Formula & System & Theory & Remark & Energy relative to 0.75 rock-salt MgO + 0.25 wurtzite ZnO [meV per formula unit] \\
\hline
periodic (111) heterostructure of alternating B1-phase MgO and ZnO layers & alternating layers 3 and 1 cation planes thick, mechanically free & LDA & not checked against measurements & 51.5 \\